{"formula": "C10H14N8O4S2", "sg": "P21/c, monoclinic", "case": "self-localized hole", "xc": "r²SCAN+rVV10", "trapping energy [eV]": 0.64, "level above valence band [eV]": 1.18, "distortion energy [eV]": 0.54, "hopping barrier [eV]": 0.17}
{"formula": "lanthanum selenide La10Se19", "sg": "P42/n, tetragonal", "case": "self-localized hole", "xc": "r²SCAN+rVV10", "trapping energy [eV]": 0.14}
{"formula": "barium strontium tungsten oxide Ba2SrWO6", "sg": "C2/m, monoclinic", "case": "self-localized hole", "xc": "DFT (r2SCAN)", "trapping energy [eV]": 0.81, "level above valence band [eV]": 2.30, "distortion energy [eV]": 1.49}
{"formula": "FeSi4As4", "sg": "P1, triclinic", "case": "excess electron self-trapped as a small polaron", "xc": "DFT (r2SCAN)", "remark": "no self-trapped carrier was found", "trapping energy [eV]": 0.00}
{"formula": "Ga5As3Se3", "sg": "Pmm2", "case": "self-trapped hole", "xc": "r²SCAN+rVV10", "trapping energy [eV]": 0.05, "level above valence band [eV]": 0.35, "distortion energy [eV]": 0.30}
{"formula": "K8At5Br3", "sg": "R-3m, rhombohedral", "case": "excess electron self-trapped as a small polaron", "xc": "r²SCAN+rVV10", "remark": "no self-trapped carrier was found", "trapping energy [eV]": 0.00}
{"formula": "yttrium disilicate (Y2Si2O7)", "sg": "P21/m, monoclinic", "case": "self-localized hole", "xc": "DFT (r2SCAN)", "trapping energy [eV]": 1.05, "level above valence band [eV]": 2.53, "distortion energy [eV]": 1.48, "hopping barrier [eV]": 0.15}
{"formula": "strontium nitrate (Sr(NO3)2)", "sg": "Pa-3, cubic", "case": "excess electron self-trapped as a small polaron", "xc": "DFT (r2SCAN)", "trapping energy [eV]": 1.58, "level below conduction band [eV]": 3.68, "distortion energy [eV]": 2.10, "hopping barrier [eV]": 0.79}
{"formula": "Ge3O4", "sg": "P42/mbc", "case": "self-trapped hole", "xc": "DFT (r2SCAN)", "trapping energy [eV]": 0.22, "level above valence band [eV]": 1.01, "distortion energy [eV]": 0.79}
{"formula": "bixbyite indium oxide", "sg": "Ia-3, cubic", "case": "self-localized hole", "xc": "DFT (r2SCAN)", "trapping energy [eV]": 0.34, "level above valence band [eV]": 1.11, "distortion energy [eV]": 0.77, "hopping barrier [eV]": 0.09}
{"formula": "InAsS4", "sg": "I-4, tetragonal", "case": "excess electron self-trapped as a small polaron", "xc": "r²SCAN+rVV10", "trapping energy [eV]": 0.14, "level below conduction band [eV]": 0.78, "distortion energy [eV]": 0.64}
{"formula": "MgHgCd2Se4", "sg": "I-42m", "case": "self-trapped hole", "xc": "r²SCAN+rVV10", "remark": "no self-trapped carrier was found", "trapping energy [eV]": 0.00}
{"formula": "lead titanium oxide Pb2Ti3O8", "sg": "C2/m, monoclinic", "case": "self-localized hole", "xc": "r²SCAN+rVV10", "remark": "no self-trapped carrier was found", "trapping energy [eV]": 0.00}
{"formula": "Sr3W2O9", "sg": "C2/c", "case": "self-trapped electron", "xc": "DFT (r2SCAN)", "trapping energy [eV]": 0.38, "level below conduction band [eV]": 1.08, "distortion energy [eV]": 0.70}
{"formula": "IrV3O9", "sg": "C2/c", "case": "self-trapped hole", "xc": "DFT (r2SCAN)", "trapping energy [eV]": 0.04}
{"formula": "CdZnSe2", "sg": "I-42d", "case": "self-trapped electron", "xc": "r²SCAN+rVV10", "remark": "no self-trapped carrier was found", "trapping energy [eV]": 0.00}
{"formula": "silver copper sulfide (AgCuS)", "sg": "Pnma, orthorhombic", "case": "self-localized hole", "xc": "DFT (r2SCAN)", "remark": "no self-trapped carrier was found", "trapping energy [eV]": 0.00}
{"formula": "CdIn4P4Se", "sg": "R3m, rhombohedral", "case": "excess electron self-trapped as a small polaron", "xc": "r²SCAN+rVV10", "remark": "no self-trapped carrier was found", "trapping energy [eV]": 0.00}
{"formula": "Re6Se7I4", "sg": "R3c, rhombohedral", "case": "self-localized hole", "xc": "r²SCAN+rVV10", "remark": "no self-trapped carrier was found", "trapping energy [eV]": 0.00}
{"formula": "Ti2RhIrAs2", "sg": "Pm", "case": "self-trapped electron", "xc": "DFT (r2SCAN)", "remark": "no self-trapped carrier was found", "trapping energy [eV]": 0.00}
{"formula": "Bi6WO12", "sg": "R-3", "case": "self-trapped electron", "xc": "r²SCAN+rVV10", "trapping energy [eV]": 0.23, "level below conduction band [eV]": 0.80, "distortion energy [eV]": 0.57}
{"formula": "AgAlGe2O6", "sg": "C2/c, monoclinic", "case": "self-localized hole", "xc": "DFT (r2SCAN)", "trapping energy [eV]": 0.72, "level above valence band [eV]": 1.64, "distortion energy [eV]": 0.92, "hopping barrier [eV]": 0.28}
{"formula": "RbDyS2", "sg": "R-3m", "case": "self-trapped electron", "xc": "r²SCAN+rVV10", "remark": "no self-trapped carrier was found", "trapping energy [eV]": 0.00}
{"formula": "magnesium orthotellurate (Mg3TeO6)", "sg": "R-3, rhombohedral", "case": "excess electron self-trapped as a small polaron", "xc": "DFT (r2SCAN)", "trapping energy [eV]": 0.49, "level below conduction band [eV]": 2.05, "distortion energy [eV]": 1.56}
{"formula": "tantalum(V) nitride (Ta3N5)", "sg": "Cmcm, orthorhombic", "case": "self-localized hole", "xc": "DFT (r2SCAN)", "remark": "no self-trapped carrier was found", "trapping energy [eV]": 0.00}
{"formula": "BaP4Te2", "sg": "Pnma, orthorhombic", "case": "self-localized hole", "xc": "r²SCAN+rVV10", "remark": "no self-trapped carrier was found", "trapping energy [eV]": 0.00}
{"formula": "Sr3Ta6Si4O26", "sg": "P-62m, hexagonal", "case": "excess electron self-trapped as a small polaron", "xc": "DFT (r2SCAN)", "remark": "no self-trapped carrier was found", "trapping energy [eV]": 0.00}
{"formula": "P2N6H10S", "sg": "P21/c, monoclinic", "case": "self-localized hole", "xc": "r²SCAN+rVV10", "trapping energy [eV]": 0.57, "level above valence band [eV]": 1.59, "distortion energy [eV]": 0.93}
{"formula": "half-Heusler YPdSb", "sg": "F-43m, cubic", "case": "self-localized hole", "xc": "DFT (r2SCAN)", "remark": "no self-trapped carrier was found", "trapping energy [eV]": 0.00}
{"formula": "Ba3P6O6N8", "sg": "P-3, trigonal", "case": "excess electron self-trapped as a small polaron", "xc": "DFT (r2SCAN)", "trapping energy [eV]": 1.42, "level below conduction band [eV]": 4.93, "distortion energy [eV]": 3.51}
{"formula": "Ge5Si11", "sg": "P1, triclinic", "case": "self-localized hole", "xc": "DFT (r2SCAN)", "remark": "no self-trapped carrier was found", "trapping energy [eV]": 0.00}
{"formula": "magnesium zinc selenide MgZn3Se4", "sg": "I-42m, tetragonal", "case": "excess electron self-trapped as a small polaron", "xc": "DFT (r2SCAN)", "remark": "no self-trapped carrier was found", "trapping energy [eV]": 0.00}